Calculated properties

Calculations on TaW3Si8 (Pmmm) ((001) plane strained biaxially by +2%) with SevenNet-l3i5 (machine-learned potential) yield an elastic strain energy of 14.27 meV atom⁻¹ and an average in-plane normal stress (+ tensile, − compressive) of 8.005 GPa. Calculations on SnPtS2Se2 (P3m1) (+2.4% [1-100] uniaxial strain, lateral dimensions fixed) with MACE-MPA-0+D3(BJ) (machine-learned potential) yield an elastic strain energy of 5.222 meV atom⁻¹ and a tension-positive uniaxial stress of 3.099 GPa. With PET-OMat-S (machine-learned potential), we obtain for AgCuAl2 (P4mm) (uniaxial [100] strain of -1.5%) an elastic strain energy of 1.015 meV atom⁻¹ and a tension-positive uniaxial stress of -1.510 GPa. With PET-OMat-S (machine-learned potential), we obtain for a sheet of SnO (+0.8% uniaxial strain in its plane, at right angles to a shortest lattice vector) an elastic strain energy of -0.018 meV atom⁻¹ and a uniaxial stress (tension positive) of -0.014 N/m. Calculations on GaInAsSb (P3m1) ((0001) plane strained biaxially by -0.75%) with DFT-r2SCAN yield an elastic strain energy of 1.224 meV atom⁻¹ and an average in-plane normal stress (+ tensile, − compressive) of -0.915 GPa. Calculations on Pt3NiSi4 (Pm) (+2% biaxial strain in the (010) plane, other dimensions held) with DFT-PBE (remark: doubtful) yield an elastic strain energy of 13.07 meV atom⁻¹. Calculations on W3MoIr2Cu2 (Pm) (-3% biaxial strain in the (010) plane) with SevenNet-l3i5 (machine-learned potential) yield an elastic strain energy of 41.91 meV atom⁻¹ and an average in-plane normal stress (+ tensile, − compressive) of -16.48 GPa. With DFT-PBEsol, we obtain for Sr2SnS4 (Ama2) (-1% uniaxial strain along [100]) an elastic strain energy of 0.357 meV atom⁻¹ and a tension-positive uniaxial stress of -0.400 GPa.